Simulation summary

Al2O3(0001) (α phase, clean surface), surface O atom (bonded to 2 Al, and to Si of the adsorbate; 0.4 Å above the adsorbate-free surface's top heavy atom) beside reacted SiHMe3 (split into C2H7Si (on Al and O) and CH3 (on Al)), coverage 0.73 per nm² / PBEsol ΔSCF on r2SCAN+rVV10 geometries (remark: its lab check passed, but had no case like this; other products may be lower) / binding energy E_b of the oxygen 1s level with respect to the vacuum level of the surface without adsorbates (calibrated to one measured line): 536.85 eV / O 1s chemical shift referenced to the substrate's own O 1s line: 1.39 eV